First-principles data

Q: What does r²SCAN give for Mn2Fe2Co (R-3m)?
A: The formation energy is 0.58 eV/atom.

Task: estimate the r²SCAN+D3(BJ) result for Ru2CaSr3O9 (P21/c) (remark: not the ground state; doubtful: it includes the strain energy of another functional's geometry).
Answer: formation energy -2.40 eV/atom

Task: estimate the PET-MAD-S 1.6+D3(BJ) (machine-learned potential) result for TiHf3S3Se5 (Pm).
Answer: formation energy -1.61 eV/atom

Q: What does r²SCAN+rVV10 give for Pt2CoZr (I4/mmm)?
A: The formation energy is -0.81 eV/atom.

Q: What does rev-vdW-DF2 give for MoSn3Zr2Se12 (P312)?
A: The formation energy is -0.62 eV/atom.

Q: What does r²SCAN+D3(BJ)-ATM give for MoNb2S5Se (Cm)?
A: The formation energy is -1.15 eV/atom.

Q: What does SCAN give for NiSr2SbO6 (Fm-3m)?
A: The formation energy is -2.21 eV/atom.

Task: estimate the rev-vdW-DF2 result for NbPo2H (R3m).
Answer: formation energy -0.24 eV/atom

Q: What does r²SCAN+SOC give for TaMgGe (P4/nmm)?
A: The formation energy is -0.29 eV/atom.

Task: estimate the HSE result for Ni2Pt7 (P-31m) (remark: doubtful: it includes the strain energy of another functional's geometry).
Answer: formation energy -0.27 eV/atom

Q: What does r²SCAN+rVV10 give for Zn2Co3Nb2 (R-3m) (remark: doubtful: it includes the strain energy of another functional's geometry)?
A: The formation energy is -0.07 eV/atom.

Q: What does r²SCAN+D3(BJ)-ATM give for InZrSc (P63/mmc)?
A: The formation energy is -0.41 eV/atom.

Task: estimate the MACE-MPA-0 (machine-learned potential) result for Ni3Pd3Co (R3m).
Answer: formation energy 0.06 eV/atom

Task: estimate the SOGGA result for CsClF (I4/mmm) (remark: doubtful: it includes the strain energy of another functional's geometry).
Answer: formation energy -1.85 eV/atom

Task: estimate the LDA result for Al5Ti2 (C2/m) (remark: doubtful: it includes the strain energy of another functional's geometry).
Answer: formation energy -0.21 eV/atom

Q: What does GGA-PBEsol give for Pd5Se4 (P21/c)?
A: The formation energy is -0.30 eV/atom.

Task: estimate the HSE result for Ag8Sc2CaSr3Ge6 (Fmm2) (remark: doubtful: it includes the strain energy of another functional's geometry).
Answer: formation energy -0.31 eV/atom

Q: What does MACE-MPA-0 (machine-learned potential) give for CuNpRbS3 (Cmcm)?
A: The formation energy is -1.19 eV/atom.

Task: estimate the r²SCAN result for Pt2TaS3Se3 (Cm) (remark: doubtful: it includes the strain energy of another functional's geometry).
Answer: formation energy -0.59 eV/atom

Q: What does GGA-PBEsol give for V2NaScO7 (C2)?
A: The formation energy is -2.71 eV/atom.

Task: estimate the HSE result for In2PSb (I-42d).
Answer: formation energy -0.26 eV/atom

Q: What does GGA-PBEsol give for Ir5TaHf2 (Pbam)?
A: The formation energy is -0.77 eV/atom.

Q: What does GGA-PBEsol give for AlInSrTe4 (P4/nbm)?
A: The formation energy is -0.77 eV/atom.

Q: What does GGA-PBEsol give for SnKH (Ama2)?
A: The formation energy is -0.20 eV/atom.